First-principles data

formula & space group & case & functional & onset of the high-absorption region (α ≥ 10/μm) [eV] & spectral reflectance at 589 nm [%] & refractive index n (λ = 589 nm) & extinction coefficient κ (λ = 589 nm) & refractive index n (λ = 193 nm) & extinction coefficient κ (λ = 193 nm) & lab value \\
\hline
AgLiCdSiSe$_{3}$S & P1 & - & GW (G₀W₀@r2SCAN) & 3.613 & 17.94 & 2.470 & 0.000 & 2.199 & 1.458 & - \\
SnSi$_{3}$ & P1 & - & r2SCAN & 1.579 & 56.96 & 6.178 & 2.428 & 0.835 & 2.592 & - \\
InSnO3 & P-31m & - & PBEsol & 2.540 & 16.68 & 2.350 & 0.241 & 1.792 & 0.868 & - \\
tetragonal SiS$_{2}$ & - & - & OFR2 & 3.966 & 19.05 & 2.549 & 0.000 & 2.398 & 1.950 & - \\
Hg2Mg2BeSe3Te2 & Cm & - & HSE06 & 2.572 & 25.23 & 2.991 & 0.273 & 2.204 & 1.951 & - \\
Mg$_{4}$Ag$_{2}$InGaS$_{8}$ & Amm2 & - & r2SCAN & 3.461 & 16.92 & 2.398 & 0.000 & 2.679 & 1.290 & - \\
Mg$_{4}$Cd$_{3}$Hg$_{3}$S$_{2}$Se$_{8}$ & Pm & - & HSE06 & 2.738 & 21.40 & 2.688 & 0.278 & 2.471 & 1.499 & - \\
MgYGaS$_{4}$ & Imma & neutral S monovacancy (next to 1 Ga, 1 Mg and 2 Y), periodic cell with 28 atoms & r2SCAN & 2.831 & 19.74 & 2.582 & 0.192 & 2.387 & 1.401 & - \\
Sb$_{4}$SiSe$_{4}$S$_{4}$ & Imm2 & - & TPSSh & 2.119 & 36.57 & 4.007 & 0.450 & 1.345 & 2.158 & - \\
kieserite-type H$_{2}$NiSeO$_{5}$ & - & - & r2SCAN & 4.507 & 9.762 & 1.909 & 0.000 & 1.839 & 0.496 & - \\
Y$_{2}$Ga$_{4}$ScAlN$_{8}$ & Amm2 & - & r2SCAN & 3.494 & 20.28 & 2.639 & 0.000 & 2.307 & 1.738 & - \\
Zn$_{2}$SnSe$_{2}$S$_{2}$ & P2 & - & r2SCAN & 2.626 & 23.30 & 2.849 & 0.208 & 2.326 & 1.709 & - \\
Zr$_{2}$TiPd$_{3}$GeSi$_{2}$ & Imm2 & - & PBEsol & 1.502 & 56.08 & 5.371 & 2.885 & 1.519 & 2.739 & - \\
Ta$_{2}$Nb$_{2}$SeS$_{11}$ & Pm & - & r2SCAN+D3(BJ) & 1.343 & 42.27 & 4.406 & 1.141 & 1.760 & 2.258 & - \\
Tl3AgH4 & Imm2 & - & HSE06 & 2.116 & 39.78 & 4.374 & 0.420 & 1.283 & 1.858 & - \\
HfZr$_{2}$TiSi$_{4}$O$_{16}$ & P-4m2 & - & HSEsol & 4.686 & 10.58 & 1.964 & 0.000 & 2.114 & 0.332 & - \\
PbSnO$_{3}$ & C2/m & - & PBEsol & 2.758 & 21.66 & 2.740 & 0.045 & 2.208 & 1.454 & - \\
Bi$_{3}$SbO$_{2}$S$_{4}$ & Cm & - & r2SCAN & 2.250 & 37.10 & 4.098 & 0.266 & 1.225 & 1.932 & - \\
WSSe & Pnnm & - & r2SCAN+D3(BJ) & 1.976 & 37.90 & 4.115 & 0.585 & 2.081 & 2.554 & - \\
Mg2NF & I41/amd & - & HSE12s & 4.873 & 8.337 & 1.812 & 0.000 & 2.100 & 0.325 & - \\
Sr$_{2}$BiNbO$_{6}$ & R3 & neutral O monovacancy (4-fold site), periodic cell with 30 atoms & r2SCAN & 3.382 & 18.62 & 2.468 & 0.322 & 1.939 & 1.174 & - \\
Sc$_{2}$SbAsO$_{8}$ & P-1 & - & PBEsol & 3.589 & 15.88 & 2.325 & 0.001 & 2.130 & 0.937 & - \\
Si & P4$_{3}$2$_{1}$2 & - & BEEF-vdW & 1.889 & 58.19 & 7.108 & 1.508 & 0.806 & 2.742 & Si (Fd-3m): refractive index 3.5 (mid-infrared) \\
Bi3Sb5O4S8 & Imm2 & - & r2SCAN+D3(BJ) & 0.997 & 47.40 & 3.511 & 2.520 & 1.284 & 2.232 & - \\
Zn2SiO4 & I-42d & - & r2SCAN & 5.013 & 8.048 & 1.792 & 0.000 & 1.951 & 0.268 & Zn2SiO4 (willemite): refractive index 1.691 (natural mineral) \\
BaSrIn$_{4}$O$_{8}$ & Pm & - & HSE06 & 4.820 & 9.205 & 1.871 & 0.000 & 2.192 & 0.401 & - \\
Ca$_{2}$Ag$_{3}$AuSi$_{2}$S$_{8}$ & P2 & - & PBEsol & 2.394 & 28.01 & 3.238 & 0.176 & 2.072 & 1.815 & - \\
LuTaN$_{2}$O & Fmmm & - & PBEsol & 1.669 & 33.40 & 3.578 & 0.731 & 2.107 & 1.527 & - \\
BaN$_{3}$Cl & P2$_{1}$/m & - & r2SCAN & 4.889 & 10.66 & 1.970 & 0.000 & 0.965 & 1.128 & - \\
Mg$_{2}$TeSe & P4/mmm & - & r2SCAN+rVV10 & 3.488 & 22.87 & 2.833 & 0.012 & 2.364 & 2.405 & - \\
Y$_{2}$Ag$_{2}$ZrTiS$_{8}$ & C2/m & - & PBEsol & 1.552 & 40.20 & 3.332 & 1.877 & 2.023 & 1.646 & - \\
Lu2InF7 & Cmmm & - & PBEsol & 4.541 & 7.392 & 1.747 & 0.000 & 1.398 & 0.436 & - \\